Computed values

We ran HSE06-D3//r²SCAN+rVV10 on SiMe3(NMe2) adsorbed on bare rutile SnO2(110) (coverage 0.78 per nm², intact) (remark: not checked against measurements; depends on the slab's thickness; at best metastable, as a reacted form is lower in r2SCAN+rVV10) and found that its E_slab+ads − E_slab − E_ads,free is -1.83 eV. When CO2 bound to hydroxylated monoclinic HfO2(-111), areal OH densities: terminal 2.3/nm², bridging 2.3/nm² (coverage 0.76 per nm², intact) is calculated with r²SCAN+rVV10 (remark: not checked against measurements; at best metastable, as a reacted form is lower in r2SCAN+rVV10), the E_slab+ads − E_slab − E_ads,free is -1.07 eV. We ran HSE06-D3//r²SCAN+rVV10 on atomic Cl adsorbed on bare bixbyite Y2O3(111) (coverage 0.52 per nm²) (remark: not checked against measurements; the gap nearly closes, so it's sensitive to the cell and method) and found that its E_slab+ads − E_slab − E_ads,free is -2.67 eV and its Ead referenced to 0.5 Cl2 is -1.35 eV. When NH3 on Rh(111) at an initial Cp coverage of 1.3 nm⁻² (1.57 nm² cell) is calculated with r²SCAN+rVV10//rev-vdW-DF2 (remark: the same calculation in rev-vdW-DF2 missed its lab check on clean surfaces; the slab's lower magnetic state isn't used), the chemisorption or physisorption energy (negative if bound) is -1.09 eV. When acetylacetone (enol) adsorbed on hydroxylated monoclinic ZrO2(-111), with 4.5 bridging OH per nm² (coverage 0.75 per nm², intact) is calculated with RPA@PBEsol//r²SCAN+rVV10 (remark: not checked against measurements; at best metastable, as a reacted form is lower in r2SCAN+rVV10; a bond of the surface opens), the E_slab+ads − E_slab − E_ads,free is -1.19 eV. When Ta(NtBu)(NEt2)3 adsorbed on bare cubic TaN(100), distorted (coverage 0.43 per nm², intact) is calculated with rev-vdW-DF2 (remark: the same calculation in r2SCAN+rVV10 missed its lab check; the thin slab distorts; the surface is metastable, as it has a lower form), the E_slab+ads − E_slab − E_ads,free is -3.07 eV. When atomic I adsorbed on Ru/Si-terminated CsCl-type RuSi(110) is calculated with r²SCAN+rVV10//rev-vdW-DF2 (remark: the same calculation in rev-vdW-DF2 missed its lab check), the chemisorption or physisorption energy (negative if bound) is -2.78 eV and the formation energy (reference species: HI(g), H2(g)) is -1.69 eV. We ran RPBE-D3//r²SCAN+rVV10 on InMe3 adsorbed on amorphous Al2O3 with 7.2 OH per nm² (coverage 0.90 per nm², intact) (remark: not checked against measurements; one small patch, and a learned potential made the glass; the surface is metastable, as it has a lower form; at best metastable, as a reacted form is lower in r2SCAN+rVV10; a bond of the surface opens) and found that its E_slab+ads − E_slab − E_ads,free is -1.07 eV. When SF6 adsorbed on bare bixbyite-structured In2O3(111) (coverage 0.56 per nm², intact) is calculated with r²SCAN+rVV10 (remark: not checked against measurements), the E_slab+ads − E_slab − E_ads,free is -0.44 eV. When thiophene adsorbed on bare Ge(100), with buckled dimers (p(2×2)) (coverage 0.78 per nm², intact) is calculated with RPBE-D3//r²SCAN+rVV10 (remark: the same calculation in r2SCAN+rVV10 missed its lab check), the E_slab+ads − E_slab − E_ads,free is -0.58 eV. When SiMe3(NMe2) adsorbed on a free monolayer of WS2 (coverage 0.72 per nm², intact) is calculated with r²SCAN+rVV10 (remark: not checked against measurements), the E_slab+ads − E_slab − E_ads,free is -0.53 eV. When the CF4 adsorption complex on Si0.5Ge0.5(100)-(2x1) at an hydrogen coverage of one atom per dimer atom (coverage 0.82 per nm², intact) is calculated with r²SCAN+rVV10 (remark: not checked against measurements; one random arrangement of the alloy), the E_slab+ads − E_slab − E_ads,free is -0.19 eV. We ran r²SCAN+rVV10//rev-vdW-DF2 on Si-terminated hexagonal MoSi2(10-11) with adsorbed Si3H8 (remark: the same calculation in rev-vdW-DF2 missed its lab check) and found that its chemisorption or physisorption energy (negative if bound) is -0.48 eV and its formation energy (reference species: SiH4(g), H2(g)) is -0.30 eV. We ran rev-vdW-DF2 on HfF4 adsorbed on Mo(110), with half a layer of O in threefold hollows (2×1) (coverage 0.89 per nm², intact) (remark: not checked against measurements) and found that its E_slab+ads − E_slab − E_ads,free is -1.47 eV. When WF6 adsorbed on monolayer MoS2 (freestanding) (coverage 0.72 per nm², intact) is calculated with RPA+rSE@PBEsol//r²SCAN+rVV10 (remark: not checked against measurements), the E_slab+ads − E_slab − E_ads,free is -0.28 eV. We ran vdW-DF2 on the SO2/CoSi2(111) adsorption system, bare substrate with Si-Co-Si trilayer termination (coverage 0.91 per nm², intact) (remark: not checked against measurements) and found that its E_slab+ads − E_slab − E_ads,free is -1.47 eV.